DFT results

## Ac3TaO7 (Cmcm, #63)
r2SCAN results
calculated E_gap: 4.0 eV

## CePuPt2As2 (P-3m1, #164)
HSE06 results
calculated E_gap: 0.0 eV